{"formula": "Tl3Ce3HfS8", "sg": "R-3m", "xc": "r2SCAN+rVV10", "E_above_hull [meV atom⁻¹]": 46, "E_coh [eV/atom]": 5.11, "D_calc [g/cm3]": 5.68, "formation energy with SOC [eV/atom]": -1.646}